Computed values

bare Pt(111) substrate, ordered monolayer of the amine C12H27N (R-NH2 → RNH2*, R = dodecyl), coverage 4.28 molecules nm⁻², 2 per surface cell | optB88-vdW on rev-vdW-DF2 geometries (remark: not checked against measurements) | reaction energy per molecule relative to the uncoated surface and gas-phase molecules (negative = favorable) -2.30 eV